NaNiO2 (P3121), (01-11) surface
functional: r2SCAN
surface formation energy: 0.9 J/m2

Cs3LiSr6Si16 (I-42d), (101) surface
functional: r2SCAN
surface formation energy: 0.3 J/m2

(110)-oriented V9InSn2 surface (Cmcm)
functional: PBEsol
surface formation energy: 1.7 J/m2

(20-21)-oriented Ti3Co3GaGe2 surface (P-62m)
functional: r2SCAN
surface formation energy: 2.0 J/m2

FeCo2Rh2 (P4/m), (211) surface
functional: r2SCAN
surface formation energy: 2.1 J/m2

(211)-oriented LuNi7O12 surface (Im-3)
functional: r2SCAN
surface formation energy: 1.5 J/m2

K5TbCu8F32 (P422), (111) surface
functional: r2SCAN
surface formation energy: 0.3 J/m2

InSn3Sb (R3m), (01-12) surface
functional: r²SCAN+rVV10
surface formation energy: 0.8 J/m2